Computed values

r²SCAN run on Mn4FeSb5 in C2/c finished: maximum local moment m_max = 3.82 Bohr magnetons, μ_0M_s = 0.96 T, absolute value of the spin polarization at EF = 6 %, energy change from FM to the most stable non-FM ordering = 71 meV per magnetic atom